Calculated properties

formula, symmetry, system, theory, remark, result, experiment
L10 NiCu, P4/mmm, +1% uniaxial strain along [110], PET-OMat-S (machine-learned potential), -, volume 11 Å³/atom, -
potassium iodide, Fm3̄m, -, optB88-vdW, -, mean electron mass 0.32 m_e, "electron mass 0.536 m_e (polaron mass, low temperature, cyclotron resonance)"
Co3N4, Fd-3m, -, GGA-PBEsol, doubtful, energy of formation 0.2 eV/atom, -
AuZn₂InSe₄, I4̄2m, -, PET-OMAD-S (machine-learned potential), without LO-TO splitting, top optical phonon 216 cm-1, -
CdMn3Te4, P-3m1, -, GGA-PBEsol, not the ground state, volume 23 Å³/atom, -
WO3, P4/nmm, -, GGA-PBE, -, shear modulus (Hill average) 92.02 GPa; Young's modulus (Hill average) 229.5 GPa; energy relative to the Pm-3m structure -27.80 meV/atom, -
cubic BaSnO3, Pm-3m, started as P4mm, GGA-PBEsol, -, density 7.141 g/cm³; mean distance to the nearest neighbour 2.239 Å; lattice constant a 4.135 Å; shortest distance from Sn to another atom 2.067 Å, "density 7.238 g/cm³, a = 4.117 Å (cubic)"
LuCoTeSe, P3m1, -, PET-OMat-S (machine-learned potential), doubtful: it relaxed to a cell whose proportions differ from the given one's by over 8%; without LO-TO splitting, top optical phonon 178 cm-1, -
ScInGa₂O₆, R3, -1.2% uniaxial strain along [1-100], GGA-PBE, -, mean electron mass 0.30 m_e, -
KLaTi₂O₆, P4/mmm, +3% biaxial strain in the (100) plane, LDA, doubtful, hole mass (harmonic mean over directions) 1.157 m_e, -
magnesium metastannate, Pca2₁, on the lattice of CdSnO3, GGA-PBEsol, -, mean distance to the nearest neighbour 2.105 Å; mean distance from the Mg site to its 5 nearest neighbours 2.174 Å, -
NaBiZr₂O₆, Fm3̄m, -, SCAN, -, mean electron mass 0.26 m_e, -
AuFeO2, C2/m, -, LDA, -, net moment 0.0 μB/atom, -
PtGeSTe, R3m, -, revTPSS, -, energy of formation 0.0 eV/atom, -
Ga₅AlSb₆, Cm, -, TPSS, doubtful: it includes the strain energy of another functional's geometry, energy of formation -0.1 eV/atom, -
ordered GaP₀.₅Sb₀.₅, P4̄m2, -, PET-OMat-S (machine-learned potential), -, elastic constant C44 43.31 GPa, -